Simulation summary

hexagonal Ta₅N₆ (P6₃/mcm), indium diffusing interstitially / optB86b-vdW on r²SCAN geometries (remark: not checked against measurements) / ΔE (true interstitial − most stable form, on a host atom's site) 0.00 eV